{"formula": "Li4RaB2N4", "sg": "C2/c", "xc": "r2SCAN shifted to the HSE06 gap", "static refractive index n(0)": 2.01, "electronic dielectric constant": 4.03, "589 nm refractive index": 2.06, "zero-frequency electronic birefringence Δn(0)": 0.138, "birefringence at a wavelength of 589 nm": 0.154, "Abbe number V_d": 26}
{"formula": "Cu2V2O7", "sg": "C2/c", "xc": "r2SCAN shifted to the HSE06 gap", "static refractive index n(0)": 2.34, "electronic dielectric constant": 5.48, "589 nm refractive index": 2.50, "zero-frequency electronic birefringence Δn(0)": 0.420, "birefringence at a wavelength of 589 nm": 0.556, "Abbe number V_d": 9.3, "measured": "refractive index = 2.055 (β, at 589 nm)"}
{"formula": "Rb2NaCaBr5", "sg": "Cmc21", "xc": "r2SCAN+rVV10 shifted to the HSE06 gap", "static refractive index n(0)": 1.69, "electronic dielectric constant": 2.86, "589 nm refractive index": 1.72, "zero-frequency electronic birefringence Δn(0)": 0.015, "birefringence at a wavelength of 589 nm": 0.016, "Abbe number V_d": 36}
{"formula": "Tl3TmSb2Se6", "sg": "C2/m", "xc": "r2SCAN+rVV10 shifted to the HSE06 gap", "static refractive index n(0)": 3.72, "electronic dielectric constant": 13.8, "589 nm refractive index": 4.99, "zero-frequency electronic birefringence Δn(0)": 0.074, "birefringence at a wavelength of 589 nm": 0.114, "direct absorption edge (α = 1 μm⁻¹) [eV]": 1.57}
{"formula": "BaCa2S3", "sg": "P-3m1", "xc": "r2SCAN+rVV10 shifted to the HSE06 gap", "static refractive index n(0)": 2.14, "electronic dielectric constant": 4.59, "589 nm refractive index": 2.23, "zero-frequency electronic birefringence Δn(0)": 0.014, "birefringence at a wavelength of 589 nm": 0.020, "Abbe number V_d": 17}
{"formula": "β-glycine (C2H5O2N)", "xc": "r2SCAN+rVV10 shifted to the HSE06 gap", "static refractive index n(0)": 1.61, "electronic dielectric constant": 2.60, "589 nm refractive index": 1.63, "zero-frequency electronic birefringence Δn(0)": 0.179, "birefringence at a wavelength of 589 nm": 0.189, "Abbe number V_d": 66}
{"formula": "NpAm6O12", "sg": "R-3", "xc": "r2SCAN shifted to the HSE06 gap", "static refractive index n(0)": 2.96, "electronic dielectric constant": 8.73, "589 nm refractive index": 2.77, "zero-frequency electronic birefringence Δn(0)": 0.031, "birefringence at a wavelength of 589 nm": 0.172, "direct absorption edge (α = 1 μm⁻¹) [eV]": 1.38}
{"formula": "CuI2Cl", "sg": "P21/m", "xc": "r2SCAN+rVV10 shifted to the HSE06 gap", "static refractive index n(0)": 2.67, "electronic dielectric constant": 7.15, "589 nm refractive index": 3.69, "zero-frequency electronic birefringence Δn(0)": 0.982, "birefringence at a wavelength of 589 nm": 2.377, "direct absorption edge (α = 1 μm⁻¹) [eV]": 1.83}
{"formula": "CsY2Ag3S5", "sg": "Cmcm", "xc": "r2SCAN shifted to the HSE06 gap", "static refractive index n(0)": 2.45, "electronic dielectric constant": 5.99, "589 nm refractive index": 2.62, "zero-frequency electronic birefringence Δn(0)": 0.066, "birefringence at a wavelength of 589 nm": 0.096, "direct absorption edge (α = 1 μm⁻¹) [eV]": 2.78}
{"formula": "Ba3ZnRu2O9", "sg": "P-3m1", "xc": "r2SCAN shifted to the HSE06 gap", "static refractive index n(0)": 2.54, "electronic dielectric constant": 6.44, "589 nm refractive index": 2.81, "zero-frequency electronic birefringence Δn(0)": 0.014, "birefringence at a wavelength of 589 nm": 0.040, "direct absorption edge (α = 1 μm⁻¹) [eV]": 2.80}
{"formula": "NaZnVF6", "sg": "P-31c", "xc": "r2SCAN+U shifted to the HSE06 gap", "static refractive index n(0)": 1.46, "electronic dielectric constant": 2.14, "589 nm refractive index": 1.47, "zero-frequency electronic birefringence Δn(0)": 0.043, "birefringence at a wavelength of 589 nm": 0.045, "Abbe number V_d": 71}
{"formula": "ZnAlAsSe", "sg": "R3m", "xc": "r2SCAN shifted to the HSE06 gap", "static refractive index n(0)": 2.65, "electronic dielectric constant": 7.00, "589 nm refractive index": 2.85, "zero-frequency electronic birefringence Δn(0)": 0.019, "birefringence at a wavelength of 589 nm": 0.028, "direct absorption edge (α = 1 μm⁻¹) [eV]": 2.56}